BaSrPdAl (R3m), (11$\bar{2}$0) face, film thickness 8.8 Å
functional: DFT-r2SCAN
electronic DOS in a window of about ±0.2 eV centered on the Fermi energy: 0.917 states/eV per atom

LaYAg$_{2}$ (Fm$\bar{3}$m)
functional: r²SCAN+SOC
electronic DOS in a window of about ±0.2 eV centered on the Fermi energy: 0.685 states/eV per atom
avg. Fermi velocity v$_{F}$: 4.016 10⁵ m/s

TaPt$_{2}$, (001) film, ≈10 Å thick, Pt → Ag substitution at the outermost Pt sites
functional: BEEF-vdW
electronic DOS in a window of about ±0.2 eV centered on the Fermi energy: 0.742 states/eV per atom

MgTi$_{2}$C (R3m)
functional: DFT (LDA)
electronic DOS in a window of about ±0.2 eV centered on the Fermi energy: 0.731 states/eV per atom
avg. Fermi velocity v$_{F}$: 2.585 10⁵ m/s

YPtAl (Pnma), (010) face, film thickness 6.6 Å
functional: DFT-r2SCAN
electronic DOS in a window of about ±0.2 eV centered on the Fermi energy: 0.778 states/eV per atom

rock-salt yttrium monoantimonide (Fm$\bar{3}$m), (001) face, film thickness 15.3 Å
functional: DFT-PBEsol
electronic DOS in a window of about ±0.2 eV centered on the Fermi energy: 0.131 states/eV per atom

AuAg5 (P4/mmm), (110) surface, 4.1 Å film
functional: DFT-PBEsol
electronic DOS in a window of about ±0.2 eV centered on the Fermi energy: 0.276 states/eV per atom

TiIrZn$_{2}$ (F$\bar{4}$3m)
functional: r²SCAN+SOC
electronic DOS in a window of about ±0.2 eV centered on the Fermi energy: 0.728 states/eV per atom
avg. Fermi velocity v$_{F}$: 3.198 10⁵ m/s

Co$_{3}$PdNi$_{2}$ (P3m1)
functional: DFT-HSE06
remark: doubtful: the cells may be in different spin or electronic states, so their differences needn't come from the stated change
electronic DOS in a window of about ±0.2 eV centered on the Fermi energy: 0.492 states/eV per atom
electron spin polarization in an energy window around E$_{F}$: -55.02 %

Ru$_{2}$CoCuAl$_{2}$ (P4/mmm), (101) face, film thickness 8.3 Å
functional: DFT-PBEsol
electronic DOS in a window of about ±0.2 eV centered on the Fermi energy: 1.075 states/eV per atom

SrMg$_{2}$PtIn (I4mm), (100) face, film thickness 6.6 Å
functional: DFT-HSE06
electronic DOS in a window of about ±0.2 eV centered on the Fermi energy: 0.479 states/eV per atom

SrPtGa (P-6m2), (11-20) surface, 10.8 Å film
functional: DFT-HSE06
remark: doubtful
electronic DOS in a window of about ±0.2 eV centered on the Fermi energy: 0.352 states/eV per atom

TiW (Cmme), (110) surface, 6.4 Å film
functional: DFT-PBEsol
electronic DOS in a window of about ±0.2 eV centered on the Fermi energy: 1.550 states/eV per atom

LaCoNiAs$_{2}$ (I$\bar{4}$m2)
functional: DFT-HSE06
electronic DOS in a window of about ±0.2 eV centered on the Fermi energy: 0.362 states/eV per atom
electron spin polarization in an energy window around E$_{F}$: -9.05 %
largest local spin magnetic moment μ$_{spin}$: 1.773 μ_B

ZrRhZnIn (F$\bar{4}$3m), (110) face, film thickness 4.6 Å
functional: DFT-r2SCAN
electronic DOS in a window of about ±0.2 eV centered on the Fermi energy: 0.840 states/eV per atom

ScPd$_{2}$In$_{7}$ (I4/mmm), (100) face, film thickness 6.8 Å
functional: DFT-PBEsol
electronic DOS in a window of about ±0.2 eV centered on the Fermi energy: 0.632 states/eV per atom

Ti$_{2}$Se$_{3}$ (R$\bar{3}$c), (10$\bar{1}$1) face, film thickness 10.3 Å
functional: DFT-PBEsol
electronic DOS in a window of about ±0.2 eV centered on the Fermi energy: 0.643 states/eV per atom

Hf$_{6}$InN (R$\bar{3}$)
functional: DFT-r2SCAN
electronic DOS in a window of about ±0.2 eV centered on the Fermi energy: 0.725 states/eV per atom

Fe$_{4}$CoAl$_{2}$ (R$\bar{3}$m)
functional: PBEsol+SOC
electronic DOS in a window of about ±0.2 eV centered on the Fermi energy: 0.880 states/eV per atom
largest local spin magnetic moment μ$_{spin}$: 2.044 μ_B
largest single-atom μ$_{orb}$ (magnitude): 0.045 μ_B

ordered Hf$_{0.5}$Zr$_{0.5}$VS$_{4}$ (C2/m), sheet, 1-layer slab
functional: DFT-r2SCAN
electronic DOS in a window of about ±0.2 eV centered on the Fermi energy: 0.309 states/eV per atom
electron spin polarization in an energy window around E$_{F}$: 94.15 %
largest local spin magnetic moment μ$_{spin}$: 1.201 μ_B

Au$_{2}$Al, (001) film, ≈11 Å thick, Au → Zn substitution at the outermost Au sites
functional: DFT-HSE06
electronic DOS in a window of about ±0.2 eV centered on the Fermi energy: 0.319 states/eV per atom

Nb$_{6}$CN$_{2}$ (P$\bar{3}$1m), (10$\bar{1}$0) face, film thickness 18.4 Å
functional: DFT-r2SCAN
electronic DOS in a window of about ±0.2 eV centered on the Fermi energy: 0.533 states/eV per atom

TiNb (P4/mmm), (110) face, film thickness 7.2 Å
functional: r²SCAN+SOC
electronic DOS in a window of about ±0.2 eV centered on the Fermi energy: 1.641 states/eV per atom

Ba$_{2}$Cu$_{4}$Zn$_{5}$ (C2/m), (001) face, film thickness 18.7 Å
functional: r²SCAN+SOC
electronic DOS in a window of about ±0.2 eV centered on the Fermi energy: 0.476 states/eV per atom

PtNiZn$_{3}$ (C2/c), (110) face, film thickness 8.2 Å
functional: WC
electronic DOS in a window of about ±0.2 eV centered on the Fermi energy: 0.371 states/eV per atom

Hf$_{6}$CuAs$_{2}$ (P$\bar{6}$2m), (10$\bar{1}$0) face, film thickness 12.7 Å
functional: DFT-HSE06
electronic DOS in a window of about ±0.2 eV centered on the Fermi energy: 0.638 states/eV per atom

CaAuBi$_{2}$ (P4/nmm)
functional: DFT (LDA)
electronic DOS in a window of about ±0.2 eV centered on the Fermi energy: 0.528 states/eV per atom

Pt3CuAl6 (P3m1), (11-20) surface, 4.2 Å film
functional: r²SCAN+SOC
remark: doubtful
electronic DOS in a window of about ±0.2 eV centered on the Fermi energy: 0.396 states/eV per atom

TiNbSi$_{4}$ (C2/m), (001) face, film thickness 7.2 Å
functional: DFT-r2SCAN
electronic DOS in a window of about ±0.2 eV centered on the Fermi energy: 0.447 states/eV per atom

Mg$_{6}$Pt$_{2}$Ag (P$\bar{3}$m1), (10$\bar{1}$0) face, film thickness 15.9 Å
functional: r²SCAN+SOC
electronic DOS in a window of about ±0.2 eV centered on the Fermi energy: 0.325 states/eV per atom

Mg$_{3}$Pd$_{2}$Ag$_{3}$ (P$\bar{6}$2m), (10$\bar{1}$0) face, film thickness 12.6 Å
functional: DFT-PBEsol
electronic DOS in a window of about ±0.2 eV centered on the Fermi energy: 0.308 states/eV per atom

B19 NbPt, (100) face, film thickness 9.2 Å
functional: DFT-HSE06
electronic DOS in a window of about ±0.2 eV centered on the Fermi energy: 0.786 states/eV per atom